Calculated properties

Within DFT (r2SCAN), neutral Al_Y in rhombohedral AlSc₂YN₄ [R3̄m] (supercell size: 32 atoms, reference: pure elements) is found to have an energy of formation of 1.9 eV.

Within DFT-PBEsol, a neutral Si-on-Ni antisite in YNi2SiP [I4mm] (25-atom cell, from the pure elements) is found to have an energy of formation of 1.9 eV.

Within r2SCAN+rVV10, a neutral O interstitial in CuMoO4 [Cmcm] (36-atom cell, from the pure elements) is found to have an energy of formation of 1.4 eV.

Within r2SCAN+SOC, a neutral S vacancy (next to 2 Ti and 1 W) in W2TiMoS8 [Pmm2] (24-atom cell, from the pure elements) (remark: doubtful: it includes the strain energy of another functional's geometry) is found to have an energy of formation of 2.0 eV.

A neutral S vacancy (site 3 of 6) in Nb2Pt3S6Se4 [P3m1] (45-atom cell, from the pure elements) was studied in r2SCAN+D3(BJ), where its energy of formation equals 2.2 eV.

Within DFT-PBEsol, a neutral Al vacancy (site 1 of 3) in Ga3Al3PAs5 [P1] (24-atom cell, from the pure elements) is found to have an energy of formation of 4.0 eV.

Neutral Hᵢ in monoclinic copper germanium telluride [Cc] (supercell size: 36 atoms, reference: pure elements) was studied in TM (remark: doubtful: it includes the strain energy of another functional's geometry), where its energy of formation equals 0.9 eV.

Within hybrid DFT (HSE06), neutral V_N (site 2 of 3) in hexagonal W₂Ta₃N₅ [P6̄m2] (supercell size: 40 atoms, reference: pure elements) (remark: doubtful: it includes the strain energy of another functional's geometry) is found to have an energy of formation of 1.4 eV.

Within PET-OMat-S+D3(BJ) (machine-learned potential), neutral Zr_Pd in tetragonal PdZr₂S₄ [I4₁/amd] (supercell size: 28 atoms, reference: pure elements) is found to have an energy of formation of -1.0 eV.

Within PET-OMat-S (machine-learned potential), a neutral P interstitial in Ga5Al2PAs6 [I-4m2] (28-atom cell, from the pure elements) is found to have an energy of formation of 2.5 eV.

Within r2SCAN+rVV10, neutral V_As in tetragonal B₂AsP [P4̄m2] (supercell size: 32 atoms, reference: pure elements) (remark: doubtful: it includes the strain energy of another functional's geometry) is found to have an energy of formation of 5.5 eV.

Neutral vanadium on the Nb site in tetragonal WVNb₂ [P4/mmm] (supercell size: 32 atoms, reference: pure elements) was studied in BEEF-vdW (remark: not the ground state; doubtful: it includes the strain energy of another functional's geometry), where its energy of formation equals 0.1 eV.